Computed values

* amorphous In-Zn oxide (In:Zn = 5:1), In atom (bonded to 5 O; 3.33 Å from the defect) at interstitial H (charge +1; as a hydroxyl; nearest metals In at 2.5 Å, In at 2.6 Å, In at 2.7 Å, In at 2.8 Å and Zn at 2.9 Å): HSE06 on r²SCAN geometries (remark: such values missed their lab check, which had only other elements; a learned potential made the glass) nuclear quadrupole interaction constant C_Q(¹¹⁵In) 126 MHz
* In-Ga-Zn oxide (amorphous, 3:2:1 metal atomic ratio), In atom (bonded to 6 O at 2.13 to 2.34 Å), pristine structure from quench run 7: r²SCAN with semicore states (remark: such values missed their lab check, which had only other elements; a learned potential made the glass; the sign means little, as η is near 1) nuclear quadrupole interaction constant C_Q(¹¹⁵In) -84 MHz
* In2O3 in the amorphous state, In atom (with a share of the trapped electrons; neighbours O at 2.16, 2.17, 2.18 and 2.26 Å; nearest metal In at 2.92 Å; 2.58 Å from the defect) at interstitial H (charge -1; as a hydroxyl; nearest metals In at 2.6 Å, In at 2.7 Å, In at 2.7 Å, In at 2.7 Å and In at 2.9 Å): LAK on r²SCAN geometries (remark: such values missed their lab check, which had only other elements; a learned potential made the glass; it may ionize in a larger cell; metals trap two of the electrons, and in HSE06 such forms are almost never as stable as charge +1; the sign means little, as η is near 1) nuclear quadrupole interaction constant C_Q(¹¹⁵In) 174 MHz, EFG tensor asymmetry 0.86
* In-Ga-Zn oxide (amorphous, 3:1:1 metal atomic ratio), In atom (bonded to 6 O; 2.99 Å from the defect) at interstitial H (charge +1; as a hydroxyl; nearest metals In at 2.6 Å, Ga at 2.7 Å, In at 2.7 Å, In at 2.9 Å and In at 3.0 Å): DFT (r2SCAN) (remark: such values missed their lab check, which had only other elements; a learned potential made the glass) nuclear quadrupole interaction constant C_Q(¹¹⁵In) 127 MHz, EFG tensor asymmetry 0.50